GGA-PBEsol run on TiAg in P-6m2, 1 + 1 superlattice finished: resistivity times mean free path, ρλ (along c) = 8.003 10⁻¹⁶ Ω m²